First-principles data

The reaction O-[C4H12NSi]* + Ru(acac)3 → O-Ru(acac)2* + [C4H12NSi]acac (Ru(acac)3 = tris(acetylacetonato)ruthenium) at a full inhibitor layer of bis(dimethylamino)dimethylsilane (bound by SiMe2(NMe2)2 + H* → SiC4H12N* + C2H7N; 0.7 per nm²) on methylated amorphous SiO2 with 2.8 Si-CH3/nm² and 1.4 OH/nm² (model of SiOCH) (1.45 nm² cell) was studied in r2SCAN+rVV10 (remark: not checked against measurements; one patch of a glass that a learned potential made; the slab may have a lower form), where its E(adsorbed products) − E(separated reactants) equals 0.10 eV and its overall reaction energy, separated reactants to separated products equals 1.81 eV.
An O atom (neighbours Ga at 1.84 Å (which has 5 O), Zn at 2.05 Å (6 O), In at 2.09 Å (5 O)) in InGaZnO4 (amorphous) (defect-free, quenched sample 2, 1 eV broadening, energy scale calibrated to ZnO's measured peak) was studied in LAK with a full core hole on r2SCAN geometries (remark: not checked against measurements; a learned potential made the glass), where its cross section at the 1st of 3 maxima in the O K-edge NEXAFS spectrum equals 1.02 Mb, its σ_abs at O K-edge peak 2 of 3 equals 0.57 Mb and its oxygen K-edge X-ray absorption cross section at peak 3 of 3 equals 0.46 Mb.
Within r2SCAN ΔSCF, an O atom (of a hydroxyl; neighbours Zn at 1.99 Å (which has 4 O), In at 2.16 Å (6 O), In at 2.51 Å (6 O); H at 0.971 Å; 0.97 Å from the defect) at interstitial H (charge +1; as a hydroxyl; nearest metals Zn at 2.3 Å, In at 2.5 Å, Zn at 2.6 Å, In at 2.6 Å and In at 2.8 Å) in In-Ga-Zn oxide (amorphous, 2:2:1 metal atomic ratio) (remark: a learned potential made the glass; without the cell's charged background, about 0.2 eV higher per unit of positive charge) is found to have an E_B(O 1s) − ⟨E_B(O 1s, defect-free film)⟩ of 1.29 eV.
Within PBEsol ΔSCF on HSE06 geometries, an O atom (bonded to 2 Ge at 1.79 to 1.80 Å with an angle of 135°; 0.8 Å into the Ge from the interface) in a stack of GeO2 layer on the (001) surface of germanium (remark: atoms' shifts narrowly missed their lab check; one small model of the interface; includes this model's interface dipole) is found to have an O 1s XPS peak shift towards higher binding energy from the average position inside the amorphous GeO2 of -1.11 eV, an initial-state O 1s core-level shift with respect to the average line position inside the a-GeO2 of 0.07 eV and an O 1s final-state shift vs. the mean BE inside the a-GeO2 layer of -1.18 eV.
Within dielectric-dependent range-separated hybrid r2SCAN, S-site Si in free-standing 1T-HfS2 single layer (remark: such values missed their lab check) is found to have a (0/−) charge transition level above the VBM of 2.04 eV, a (0/−) charge transition level below the CBM of 1.02 eV, a Fermi-level position of the 0/-1 charge-state transition, with the vacuum level as zero of -5.46 eV, a (−/2−) charge transition level above the VBM of 2.51 eV, a (−/2−) charge transition level below the CBM of 0.54 eV and a Fermi-level position of the -1/-2 charge-state transition, with the vacuum level as zero of -4.98 eV.
A C atom (bonded to 3 H and C) of intact adsorbed EtOH on clean Co(0001) (coverage 1.19 per nm²) was studied in PBEsol ΔSCF on r2SCAN+rVV10 geometries (remark: not checked against measurements; the hole is probably overscreened in this small cell), where its core-level C 1s binding-energy shift (relative to C bonded to 3 H and C in gaseous EtOH, after adding the adsorbate-free surface's work function) equals -0.71 eV.
Cl-covered Pt(110) at a coverage of 6.9 Cl atoms/nm², starting from the clean surface (0.87 nm² cell) was studied in r2SCAN+rVV10 (remark: its electronic state is in doubt; r2SCAN+rVV10's magnetism here may be an artefact; this method missed its lab check on level shifts), where its work function Φ equals 6.34 eV and its change in work function from the unmodified surface equals 1.00 eV.
Within r²SCAN, a Ga atom (neighbours O at 1.79, 1.81 and 1.82 Å; nearest metal Zn at 2.89 Å; 1.99 Å from the defect) at an O vacancy (charge +1; the missing O was bonded to 2 In and 1 Ga; nearest metals In at 1.7 Å, Ga at 2.0 Å, In at 2.3 Å, In at 3.0 Å and In at 3.4 Å) in amorphous In-Ga-Zn oxide (In:Ga:Zn = 3:1:1) (remark: not checked against measurements; a learned potential made the glass; it may ionize in a larger cell; this method's Ga and In couplings were 30 to 70% too small in two measured radicals; the isotropic part lacks core polarization; this form is never the stable one in HSE06) is found to have a Ga-69 isotropic HFCC of 457 MHz, a gallium-69 principal hyperfine value of least magnitude of 420 MHz, a principal ⁶⁹Ga HFCC (middle in magnitude) of 423 MHz and a principal ⁶⁹Ga HFCC (largest in magnitude) of 529 MHz.
Within r2SCAN-D4//ωB97X-D3(BJ), the gas-phase HfF4···AlH(CH3)2 adduct formed prior to ligand exchange to HfHF3 and Al(CH3)2F (singlet) (remark: not checked against measurements) is found to have an enthalpy change from the free reactants at 298 K of -94.3 kJ mol⁻¹.
Within a mean-field microkinetic model on optB88-vdW//rev-vdW-DF2 (worse than guessing on published processes), CoAl-on-CoAl(110) atomic layer deposition (thermal, Al/Co-terminated substrate, Co(C5H7O2)3 → Al(CH3)2Cl → H2) (doses: 10 Pa for 2 s then 100 Pa for 10 s then 100 Pa for 10 s, with 5 s purges, acac: acetylacetonate) (remark: this model missed its lab check; the model has no sink for the precursor's carbon, so any that stays limits growth; no sign that the precursor is stable) is found to have a highest temperature of the ALD window, scanned from 50 to 400 °C of 400 °C.
Within RPBE on r2SCAN geometries, an Al atom inserted into amorphous Ti42C17N41 (relaxed from the largest voids, mean over sites) (remark: the same calculation in r2SCAN missed its lab check; a learned potential made the glass; some hops end in hardly any well; single hops understate the barrier to diffusion) is found to have a migration barrier of the lowest-energy single hop, relative to its starting site of 1.26 eV and an E_sol at the saddle point of the easiest hop, referenced to bulk Al of 0.70 eV.
Within r²SCAN, an O atom (bonded to 2 Ga and 1 Zn; 3.37 Å from the defect) at interstitial H (charge -1; as a hydroxyl; nearest metals Ga at 2.4 Å, Zn at 2.6 Å, In at 2.8 Å, In at 2.9 Å and Ga at 3.2 Å) in amorphous In-Ga-Zn oxide (In:Ga:Zn = 1:4:1) (remark: such values missed their lab check; a learned potential made the glass; metals trap two of the electrons, and in HSE06 such forms are almost never as stable as charge +1) is found to have an oxygen-17 quadrupolar coupling C_Q of 4.32 MHz and an asymmetry η_Q of the quadrupole coupling tensor of 0.72.
the gas-phase ion-pair formation e⁻ + BaCl2 → BaCl⁺ + Cl⁻ + e⁻ was studied in CCSD(T)//ωB97X-D3(BJ) (remark: not checked against measurements), where its thermodynamic energy threshold E_thr at 0 K equals 6.41 eV.
Within DD-PBE0 on HSE06 geometries, the Si self-interstitial in 3C-SiC (3C polytype, charge +1, spin 1/2, about Cs symmetry, nucleus: Si with 4 C at 1.85 to 1.97 Å and 1 Si at 2.48 Å, 2.48 Å from the atom with the most spin, mean of 2 alike) (remark: this charge is never the stable one; the state is in doubt; the isotropic part lacks core polarization) is found to have a ²⁹Si a_iso of -28.7 MHz and an anisotropic ²⁹Si hyperfine constant b (A∥ = a + 2b) of 0.30 MHz.
a Co monomer on bare TiN(100) was studied in RPBE (remark: the same calculation in r2SCAN+rVV10 missed its lab check on barriers; the program warned about an electronic state; functionals disagree on its spin), where its ΔE_hop, easy direction equals 0.239 eV.
GaN (wurtzite), In content 8.33% of cation sites ((0001) film at -3% biaxial strain, one quasi-random Ga44In4N48 cell) was studied in LDA (remark: the same calculation in r2SCAN+rVV10 missed its lab check), where its ε_∞,⊥ equals 5.61 and its ε_∞,∥ equals 6.07.
an Ru atom inserted into amorphous Ga2O3 (charge +1, mean over cells' lowest sites) was studied in r²SCAN (remark: a learned potential made the glass; an electronic state is unsure), where its Bader partial charge of ruthenium equals 1.04 e and its total magnetization equals 2 Bohr magnetons.
Within ωB97M-V//r2SCAN+rVV10, InEt3 adsorbed on bare wurtzite ZnO(10-10) (coverage 0.75 per nm², intact) (remark: not checked against measurements; partly dissociated, with a bond stretched by over 18%; at best metastable, as a reacted form is lower in r2SCAN+rVV10) is found to have an adsorption energy E_ads (negative = exothermic) of -2.25 eV.
Within optB88-vdW//r2SCAN+rVV10, the reaction AsH3 → AsH2* + H* (with the H going to the surface's O) on amorphous HfO2 surface with an OH density of 6.7 nm⁻² (1.19 nm² cell) (remark: not checked against measurements; one patch of a glass that a learned potential made; other bonds change too) is found to have an E(adsorbed products) − E(separated reactants) of 0.23 eV.
An interstitial H atom neighboring a Sn monovacancy in tetragonal rutile SnO2 (charge -3, C1 but nearly Cs symmetry, local vibrational mode: the highest of 3 found about its light atoms, mainly a stretch of O-H) was studied in PBEsol at r2SCAN's lattice (remark: further local modes may be missing), where its mode frequency (harmonic) equals 3349 cm⁻¹.
Within harmonic transition-state theory on optB88-vdW//rev-vdW-DF2, the dissociation of adsorbed TiI3 into adsorbed TiI2 and I on Si/Ti-terminated C54 TiSi2(131) (a < b < c setting) (remark: the same calculation in rev-vdW-DF2 missed its lab check on barriers) is found to have a log10(k_1/s⁻¹), forward step, T = 200 °C of 11.1, a log10(k_1/s⁻¹), forward step, T = 300 °C of 11.3, a log10(k_1/s⁻¹), forward step, T = 400 °C of 11.5 and a log10 k_b (s⁻¹ per site, unit coverages) at 300 °C of 8.3.
Within r2SCAN + T-matrix and Boltzmann transport, a substitutional As impurity at the B site in zinc-blende BP (charge +1, 1 unpaired electron, no free-carrier scattering, 1e20 defects/cm³) (remark: this method missed its lab check on dopants that give free carriers; leaves out scattering by the defect's spin or reorientation) is found to have a lattice thermal conductivity at 300 K with defect scattering from the mass difference only of 168 W/m-K and a lattice thermal conductivity at 300 K with defect scattering from force-constant changes only of 201 W/m-K.
the first intermediate in the aqueous cleavage of the Si-O bond of Si(OSiH3)2(NH2)-OSiH3 (a cluster model of silicon oxynitride) by water (helped by H3PO4) (3 further explicit waters, etchant at 1 mol/L, associative path; at this point: adduct) was studied in B3LYP-D4/C-PCM, where its Si–O distance to the leaving group equals 1.632 Å.
D022 Al3Ta (D022 structure) was studied in r²SCAN (remark: not checked against measurements), where its PDOS_Ta-s(E_F)/ΣPDOS(E_F) equals 1 %, its Ta d-orbital share of the PDOS at E_F equals 81 %, its Al p-state weight in the summed PDOS at E_F equals 13 % and its Al d-orbital share of the PDOS at E_F equals 4 %.